rev-vdW-DF2//r²SCAN+rVV10 gives the reaction BuSH → SBu* + H* (by S-H scission, opening one of the surface's Si-N bonds; BuSH = butanethiol) on a-Si3N4 with 4.3 NH2/nm² and 4.3 NH/nm² (1.16 nm² of surface per supercell) (remark: r2SCAN+rVV10 missed its lab check on barriers; its edge-sharing tetrahedra may be unusually reactive; one patch of a glass that a learned potential made; the slab has a lower form) a ΔE‡ (from the adsorbed state) of 0.71 eV and an ETS − E(separated reactants) of 0.00 eV.

rev-vdW-DF2//r²SCAN+rVV10 gives the reaction GeH4(g) + Cl* → H* + GeH3Cl(g) (exchange with a surface group; the two bonds swap partners) at a surface Si atom on Cl-covered Si(001)-2×1, strained by +3.0% in its plane (2.51 nm² cell) (remark: not checked against measurements) a transition-state energy relative to the adsorbed state of 1.38 eV, a saddle-point energy relative to the separated reactants of 1.27 eV, a backward barrier from the adsorbed products of 1.16 eV and a max(Ej − Ei) over all states i and later states j of the reaction path, including the desorbed state of 1.38 eV.

ωB97M-V//r²SCAN+rVV10 predicts that the reaction O-H* + Ru(PhEt)(Et-chd) → O-Ru(PhEt)(Et-chd·H)* (Ru(PhEt)(Et-chd) = (1-ethyl-1,4-cyclohexadiene)(ethylbenzene)ruthenium) at a full inhibitor layer of acetic acid (bound by AcOH + OH* → C2H3O2* + H2O; 0.7 per nm²) on methyl-functionalized amorphous SiO2 (model of SiOCH) with 2.8 Si-CH3/nm² and 1.4 OH/nm² (1.45 nm² of surface per supercell) (remark: not checked against measurements; crowded by its periodic images; one patch of a glass that a learned potential made; the slab may have a lower form) has a ΔE‡ (from the adsorbed state) of 1.94 eV.

r²SCAN+rVV10 gives the etch step *SnF + *O + HF(g) + HF(g) → *SnF-F + *O-H + HF(g) (HF splitting its H-F bond over SnF and O, with a second HF as the proton's relay) on fluorinated rutile SnO2(110), with 4.7 terminal F and 4.7 bridging F per nm² (1.29 nm² cell) (remark: not checked against measurements; a higher saddle may lie on the way; sensitive to the slab's thickness; the saddle covers only a later part of the step) an intrinsic activation barrier (referenced to the adsorbed reactants) of 1.36 eV and a relative TS energy (separated reactants = 0) of 0.37 eV.

r²SCAN+rVV10 gives the reaction Zn (adatom) + In (top layer) → Zn (top layer) + In (adatom) (an adatom's exchange into the top layer) on clean (110)-oriented InAs surface (slab model with a 1.57 nm² lateral cell) (remark: not checked against measurements) an Ea of 0.94 eV and a reverse barrier height Eb,rev of 1.27 eV.

HSE06-D3(BJ)//r²SCAN+rVV10 predicts that the reaction C3H9Si* + H2 → C3H10Si + H* at a full inhibitor layer of (dimethylamino)trimethylsilane (bound by SiMe3(NMe2) + H* → SiC3H9* + C2H7N; 2.7 per nm²) on a-WO3 with 4.1 OH/nm² (W native oxide model) (1.46 nm² of surface per supercell) (remark: r2SCAN+rVV10 missed its lab check on layers' densities and losses; a higher saddle may lie on the way; one patch of a glass that a learned potential made) has a ΔE‡ (from the adsorbed state) of 2.31 eV and an ETS − E(separated reactants) of 2.21 eV.

r²SCAN+rVV10 predicts that the reaction Sb (second layer) + Si (top layer) → Sb (top layer) + Si (second layer) (direct exchange between the top two layers; the two bonded atoms swap places directly, with no adatom or vacancy to help) on clean Si(001)-2×1, strained by −3.0% in its plane (2.22 nm² cell) (remark: not checked against measurements) has an Ea of 0.53 eV, a reverse barrier height Eb,rev of 1.88 eV and an overall energy barrier (largest rise from any state to a later one) of 0.53 eV.

rev-vdW-DF2//r²SCAN+rVV10 gives the reaction SiH2Cl2(g) → SiHCl2* + H* (dissociative adsorption) at the two atoms of one dimer (bare Si and bare Si) on clean Si0.75Ge0.25(001) surface with (2×1) periodicity (slab model with a 2.41 nm² lateral cell) (remark: r2SCAN+rVV10 missed its lab check on barriers; one random arrangement of the alloy) a transition-state energy relative to the adsorbed state of 0.29 eV, a saddle-point energy relative to the separated reactants of -0.15 eV, a reverse barrier height Eb,rev of 1.98 eV and an overall energy barrier (largest rise from any state to a later one) of 0.29 eV.

ωB97M-V//r²SCAN+rVV10 gives the reaction O-H* + Hf(NEt2)4 → O-Hf(NEt2)3* + HNEt2 (first ligand exchange) on hydroxylated monoclinic HfO2(-111), with 2.3 terminal OH and 2.3 bridging OH per nm² (1.31 nm² cell) (remark: r2SCAN+rVV10 missed its lab check on barriers; crowded by its periodic images) a transition-state energy relative to the adsorbed state of 0.06 eV, a saddle-point energy relative to the separated reactants of -2.09 eV and a backward barrier from the adsorbed products of 0.29 eV.

rev-vdW-DF2 on r²SCAN+rVV10 geometries gives the reaction Si-O + H2O → Si-OH + H-O of one molecule with one Si-O bond in La2Si2O7 (amorphous) (single site chosen for a low-energy product: bond length 1.62 Å, Si under attack bound to 4 O, departing O bound to 1 Si and 2 La with angles of 100° and 145° to that bond) (remark: barely checked against measurements; a learned potential made the glass; other bonds change too; probably about 0.2 eV too low, to judge by coupled cluster on molecules; the search is unsure in glasses with a metal; includes the molecule's move from another atom, where it may react more easily; a higher saddle may lie on the way) a transition-state energy above the molecule's lowest state beside the bond of 1.12 eV.

HSE06-D3(BJ)//r²SCAN+rVV10 gives the reaction O-H* + SiMe3(NMe2) → O-SiMe3* + HNMe2 (first ligand exchange) on GaN(0001), with OH on three in four of the top Ga atoms and H2O on the rest (slab model with a 1.05 nm² lateral cell) (remark: r2SCAN+rVV10 missed its lab check on barriers; a lower path may exist; the polar slab has an unscreened field) a transition-state energy relative to the adsorbed state of 1.36 eV, a saddle-point energy relative to the separated reactants of 0.69 eV, a backward barrier from the adsorbed products of 1.67 eV and a max(Ej − Ei) over all states i and later states j of the reaction path, including the desorbed state of 1.36 eV.

rev-vdW-DF2//r²SCAN+rVV10 gives the etch step (*GeH)(*Si)2SiH + H2O(g) → (*Si)2SiH(OH) + *GeH2 (H2O breaking the Si-Ge dimer bond) on H-covered Si0.5Ge0.5(100) surface (2×1, 1 H on each dimer atom) (scission of the 2.46 Å bond at the Si center initially coordinated by one H (1.49 Å), two Si (2.35, 2.36 Å) and one Ge (2.46 Å), 1.22 nm² cell) (remark: r2SCAN+rVV10 missed its lab check on barriers; one random arrangement of the alloy) an intrinsic activation barrier (referenced to the adsorbed reactants) of 1.02 eV, a relative TS energy (separated reactants = 0) of 0.85 eV, a back-reaction barrier of 1.50 eV and an overall energy barrier (largest rise from any state to a later one) of 1.02 eV.

rev-vdW-DF2//r²SCAN+rVV10 predicts that the reaction N-AlEt2* + NH3 + NH3 → N-AlEt(NH2)* + C2H6 + NH3 (co-reactant's ligand exchange; following N-H* + AlEt3 → N-AlEt2* + C2H6; the grafted Al is bonded to one N and one NH2 of the surface) on NH2- and H-covered AlN(10-10), each outermost Al bearing one NH2 and each outermost N one H (slab model with a 0.93 nm² lateral cell) (remark: r2SCAN+rVV10 missed its lab check on barriers; a higher saddle may lie on the way; a lower path may exist) has a transition-state energy relative to the adsorbed state of 1.69 eV, a saddle-point energy relative to the separated reactants of 0.90 eV and a backward barrier from the adsorbed products of 2.37 eV.

RPBE//r²SCAN+rVV10 gives the reaction MoO2Cl2 → MoO2Cl* + Cl* on bare Cu(111) (0.88 nm² cell) (remark: r2SCAN+rVV10 missed its lab check on barriers) a ΔE‡ (from the adsorbed state) of 0.12 eV and an ETS − E(separated reactants) of 0.60 eV.

rev-vdW-DF2//r²SCAN+rVV10 predicts that the reaction MoOCl4 → MoOCl3* + Cl* on pristine (100) surface of TiN (1.16 nm² of surface per supercell) (remark: r2SCAN+rVV10 missed its lab check on barriers; other bonds change too; the adsorbed molecule has a nearly broken bond) has a ΔE‡ (from the adsorbed state) of 0.57 eV.

RPBE//r²SCAN+rVV10 gives the reaction SiF4(g) → SiF3* + F* (dissociative adsorption; SiF3 goes to the C atom and F to the Si atom) at an atom of a step's edge and a top atom bonded to it (bare C and bare Si) on 4H-SiC(0001) with bilayer-height steps and H termination away from the reaction site (slab model with a 2.62 nm² lateral cell) (remark: r2SCAN+rVV10 missed its lab check on barriers) a transition-state energy relative to the adsorbed state of 0.30 eV, a saddle-point energy relative to the separated reactants of 0.46 eV, a reverse barrier height Eb,rev of 1.99 eV and an overall energy barrier (largest rise from any state to a later one) of 0.46 eV.

r²SCAN+rVV10 gives the reaction AlMe3 → AlMe2* + Me* (dissociative adsorption) on bare amorphous InGaZnO4 (1.16 nm² cell) (remark: this method missed its lab check on barriers; no saddle was found; one patch of a glass that a learned potential made; the barrier from the intact adsorbed state is unknown) an activation barrier (from the start of the path) of 0.00 eV.

r²SCAN on r²SCAN+rVV10 geometries predicts that the reaction Si-H + H2O → Si-OH + H2 of one molecule with one Si-H bond in hydrogenated amorphous Si network (H12Si108) in which 10% of the atoms are H (mean from a sample of 3 typical bonds) (remark: barely checked against measurements; a learned potential made the glass; probably about 0.2 eV too low, to judge by coupled cluster on molecules) has a transition-state energy above the molecule's lowest state beside the bond of 1.17 eV.

rev-vdW-DF2//r²SCAN+rVV10 predicts that the reaction TiCl4 → TiCl3* + Cl* (dissociative adsorption) on Ru(0001)-(2×2)-O surface (0.25 ML, hcp sites) (slab model with a 1.01 nm² lateral cell) (remark: r2SCAN+rVV10 missed its lab check on barriers; the saddle may be that of another motion) has a transition-state energy relative to the adsorbed state of 0.30 eV, a saddle-point energy relative to the separated reactants of -2.06 eV and a reverse barrier height Eb,rev of 0.10 eV.

rev-vdW-DF2//r²SCAN+rVV10 gives the reaction SiMe3(NMe2) → SiC4H12N* + CH3* (SiMe3(NMe2) = (dimethylamino)trimethylsilane) on bare WC(0001), ending in W (0.88 nm² of surface per supercell) (remark: r2SCAN+rVV10 missed its lab check on barriers; a lower, reacted state exists) a ΔE‡ (from the adsorbed state) of 0.58 eV.

r²SCAN+rVV10 gives the reaction In (adatom) + Ga (top layer) → In (top layer) + Ga (adatom) (an adatom's exchange into the top layer) on clean (110)-oriented GaAs surface (slab model with a 1.35 nm² lateral cell) (remark: not checked against measurements) an Ea of 1.50 eV and a reverse barrier height Eb,rev of 1.01 eV.

r²SCAN+rVV10 gives the reaction MoCl5 → MoCl4* + Cl* at a full inhibitor layer of butylphosphonic acid (bound by BuPO3H2 → PC4H10O3* + ½ H2; 5.9 per nm²) on bare Mo(110) surface (1.54 nm² of surface per supercell) (remark: not checked against measurements; from a constrained structure, not a true saddle; the adsorbed precursor is ionized, so this holds only at about one per cell) a ΔE‡ (from the adsorbed state) of 7.53 eV.

HSE06-D3(BJ)//r²SCAN+rVV10 predicts that the reaction Ge-H* + Hf(NMe2)4 → Ge-Hf(NMe2)3* + HNMe2 (ligand exchange on a hydrogen-ended surface) on Ge(111) saturated with one H on every outermost Ge atom (slab model with a 1.25 nm² lateral cell) (remark: not checked against measurements) has a transition-state energy relative to the adsorbed state of 0.41 eV, a saddle-point energy relative to the separated reactants of -0.37 eV, a backward barrier from the adsorbed products of 0.70 eV and a max(Ej − Ei) over all states i and later states j of the reaction path, including the desorbed state of 0.41 eV.

RPBE//r²SCAN+rVV10 predicts that the reaction SiMe3(NMe2) → SiMe3* + NMe2* (SiMe3(NMe2) = (dimethylamino)trimethylsilane) on W(110), with half a layer of O in threefold hollows (2×1) (1.13 nm² cell) (remark: r2SCAN+rVV10 missed its lab check on barriers) has a ΔE‡ (from the adsorbed state) of 1.46 eV and an ETS − E(separated reactants) of 1.95 eV.